Computed values

r2SCAN+SOC predicts that BaCaZn (space group C2/m) (remark: doubtful: it includes the strain energy of another functional's geometry) has a ΔEf of -0.1 eV atom⁻¹.